Computed values

PET-OMat-S (machine-learned potential) run on BiSi3 (No. 229) finished: mixing enthalpy (reference states: Si and Bi, both in space group Pm-3m) = 323.3 meV per atom